wurtzite ZnO (P6$_{3}$mc, #186), Cu$_{\mathrm{Zn}}$-Li$_{\mathrm{Zn}}$ associate, charge -1, spin 1/2, about Cs symmetry, nucleus: Zn with 4 O at 1.97 to 1.98 Å, 3.25 Å from the atom with the most spin, mean of 2 alike | PBEsol on HSE06 geometries (remark: the isotropic part lacks core polarization) | isotropic ⁶⁷Zn hyperfine coupling a 0.87 MHz | axial ⁶⁷Zn hyperfine coupling b (A∥ = a + 2b) 0.82 MHz